Computed values

TiCoNiAl (space group P4mm, no. 99) was studied in DFT (PBE), where its lattice constant a equals 2.986 Å, its lattice constant c equals 5.730 Å, its density equals 6.256 g/cm³, its mean distance to the nearest neighbour equals 2.530 Å and its shortest distance between two atoms equals 2.518 Å. Within PET-OMat-S (machine-learned potential), a neutral Ge-on-Si antisite in Ge3Si3N8 (space group P-6) (28-atom cell, from the pure elements) is found to have a defect formation energy of 2.50 eV. Cd$_{\mathrm{Zn}}$ (12-fold site) in Ag$_5$Zn$_8$ (space group I$\bar{4}$3m, no. 217) (1 of 16 replaced) was studied in DFT (PBEsol) (remark: doubtful: the k-mesh, or the interpolation on it, may be too coarse), where its density of states within about 0.4 eV of the Fermi level equals 0.196 states/eV per atom. a (010)-oriented CoFe surface (space group Cmmm, no. 65) (11.9 Å thick layer) was studied in DFT (PBEsol), where its surface energy equals 2.64 J/m2. Within DFT (PBEsol), a (110)-oriented Ta$_2$O$_5$ surface (space group Cmmm, no. 65) (3.7 Å thick layer) is found to have an electron affinity of 3.96 eV. In experiments on Ta2O5 (phase not stated), the electron affinity is 3.3 eV. A neutral Sn-on-Hf antisite (4-fold site) in Hf2SnSiO8 (space group I-4m2) (48-atom cell) was studied in DFT (PBE), where its mean outward shift of the defect site's first shell of neighbours equals -0.038 Å and its largest shift of a host atom equals 0.101 Å. Within HSE06@PBE, a (10$\bar{1}$0)-oriented SiSn surface (space group P6$_3$mc, no. 186) (7.4-Å-thick slab passivated with hydrogen) is found to have an electron affinity of 3.38 eV. ZrHfC2 (space group R-3m) was studied in PET-OMat-S (machine-learned potential), where its energy of formation equals -0.96 eV/atom. Within DFT-LDA, a sheet of PbSnO2 (space group P4/nmm) (4 layers) is found to have an electron affinity of 4.14 eV. Within PBE+D3(BJ), neutral Se$_{\mathrm{S}}$ in Pt$_3$S$_2$Se$_4$ (space group C2/m, no. 12) (periodic cell with 27 atoms) (remark: doubtful) is found to have a density of states within about 0.4 eV of the Fermi level of 0.230 states/eV per atom. Within DFT (r2SCAN), the (110) surface of SnGe (space group F-43m) (6.5 Å film, hydrogen-capped) is found to have an electron affinity of 3.51 eV. Within PBE0@PBE, Zn$_3$S$_2$Se (space group Imm2, no. 44) is found to have a calculated smallest direct gap of 3.667 eV.